Within LDA, Si<sub>3</sub>SnC<sub>2</sub> (space group P321) is found to have a S-wave velocity of the polycrystalline material of 4.798 km s⁻¹ and a θ<sub>D</sub> from elastic constants of 653.4 K.
Cu3AgO2 (space group R-3m) was studied in r2SCAN, where its S-wave velocity of the polycrystalline material equals 1.203 km s⁻¹ and its θ<sub>D</sub> from elastic constants equals 168.9 K.